Simulation summary

Crystal, Symmetry, Theory, Wavelength (dip in reflectance) [nm], Reflectance (dip in reflectance) [%]
IrPdAl2, "P4/mmm, No. 123", DFT-r2SCAN, 440, 36